DFT results

Crystal & Symmetry & Functional & Formation energy [eV/atom] \\
\hline
NaAlF5 & No. 15 & r2SCAN & -3.0 \\
BaCu(SO4)2 & No. 2 & r2SCAN & -1.8 \\
RbNa2TaSe4 & No. 121 & r2SCAN+rVV10 & -1.2 \\
Zr2Se & C2/m & r2SCAN & -1.0 \\
Ni2Rh3Pt3 & No. 47 & r2SCAN & -0.1 \\
Co3Pt & No. 47 & r2SCAN & -0.1 \\
Cs2Rb3ReO6 & C2/m & r2SCAN & -1.8 \\
K2Se2S & No. 36 & r2SCAN+rVV10 & -0.9 \\